r2SCAN run on PtGe64 (space group R-3m) finished: formation energy = 0.02 eV/atom
r2SCAN run on Au₈Cu₄Sr (space group I4/mmm) finished: shear modulus = 30 GPa, Young's modulus = 82 GPa
r2SCAN+rVV10 run on ZnTl₂SiTe₄ (space group I-42m) finished: bulk modulus = 29 GPa
r2SCAN run on BaP₂ (space group P2₁/c) finished: magnetic moment = 0.00 μB/atom